## AlN2Sc in #123, +1.2% (001) biaxial strain
SCAN results
strain energy per atom: 4.050 meV atom⁻¹
mean in-plane stress σ_∥ (positive = tensile): 5.240 GPa

## AgI6InNaY in #146, +1% (0001) biaxial strain
r²SCAN results
strain energy per atom: 0.552 meV atom⁻¹
mean in-plane stress σ_∥ (positive = tensile): 0.223 GPa

## Ag2KSbSe4 in #121, +1% (100) biaxial strain
r²SCAN-L results
strain energy per atom: -5.249 meV atom⁻¹
mean in-plane stress σ_∥ (positive = tensile): -0.060 GPa

## Cd3Te4Zn in #38, +3% uniaxial deformation along [100]
r²SCAN+rVV10+SOC results
strain energy per atom: 3.745 meV atom⁻¹
σ_uniaxial (tensile > 0): 1.207 GPa

## AlAs3Ga3P in #25, +3% (001) biaxial strain
PET-OMAD-S (machine-learned potential) results
strain energy per atom: 11.95 meV atom⁻¹
mean in-plane stress σ_∥ (positive = tensile): 2.802 GPa

## CsPbBr3 in R-3c, +3% biaxial strain in the (0001) plane, other dimensions held
GGA-PBEsol results
strain energy per atom: 10.84 meV atom⁻¹
mean in-plane stress σ_∥ (positive = tensile): 1.355 GPa

## NiAs-type PtSn in P63/mmc, +1.6% biaxial strain in the (11-20) plane, other dimensions held
PET-OMAD-S (machine-learned potential) results
strain energy per atom: 9.426 meV atom⁻¹
mean in-plane stress σ_∥ (positive = tensile): 4.560 GPa

## AuPt2Zn in #119, -2% (001) biaxial strain
MACE-MPA-0 (machine-learned potential) results
strain energy per atom: 5.552 meV atom⁻¹
mean in-plane stress σ_∥ (positive = tensile): -2.995 GPa

## STeZn2 in #156, +1.2% (11-20) biaxial strain
PET-OMat-S (machine-learned potential) results
strain energy per atom: 2.093 meV atom⁻¹
mean in-plane stress σ_∥ (positive = tensile): 1.137 GPa

## thorium nitride bromide in #129, -1% (001) biaxial strain
r²SCAN results
strain energy per atom: 1.932 meV atom⁻¹
mean in-plane stress σ_∥ (positive = tensile): -1.410 GPa

## Au3GeSr2 in #166, (0001) in-plane biaxial strain of +1.5%, no out-of-plane cell relaxation
MACE-MPA-0 (machine-learned potential) results
strain energy per atom: 3.459 meV atom⁻¹
mean in-plane stress σ_∥ (positive = tensile): 1.528 GPa

## Br6CsGeSc in #149, applied [11-20]–[0001] shear of +3%
PET-OMAD-S (machine-learned potential) results
strain energy per atom: 0.538 meV atom⁻¹
shear stress component: 0.145 GPa

## strontium hexafluorogermanate in #225, -1.2% (111) biaxial strain
GGA-PBEsol results
strain energy per atom: 0.611 meV atom⁻¹
mean in-plane stress σ_∥ (positive = tensile): -0.435 GPa

## zinc-blende ZnSe in F-43m, +0.75% uniaxial strain along [110]
CHGNet 0.3.0 (machine-learned potential) results
strain energy per atom: 0.152 meV atom⁻¹
σ_uniaxial (tensile > 0): 0.264 GPa

## CdSe2Te3Zn4 in #160, +2% axial strain along [1-100] at fixed cross-section
Stillinger-Weber (force field) results
strain energy per atom: 3.126 meV atom⁻¹
σ_uniaxial (tensile > 0): 1.826 GPa

## rocksalt lithium fluoride, -0.8% (110) biaxial strain
r²SCAN results
strain energy per atom: 0.954 meV atom⁻¹
mean in-plane stress σ_∥ (positive = tensile): -1.635 GPa

## AlAs2B in #25, +3% (001) biaxial strain
GGA-PBEsol results
strain energy per atom: 15.88 meV atom⁻¹
mean in-plane stress σ_∥ (positive = tensile): 4.568 GPa

## CdMgSTe in #6, applied [001]–[010] shear of +5.4%
PET-MAD-S 1.6 (machine-learned potential) results
strain energy per atom: 2.734 meV atom⁻¹
shear stress component: 0.576 GPa

## CsNdS2 in #194, +1.5% (0001) biaxial strain
CHGNet 0.3.0 (machine-learned potential) results
strain energy per atom: 1.796 meV atom⁻¹
mean in-plane stress σ_∥ (positive = tensile): 0.624 GPa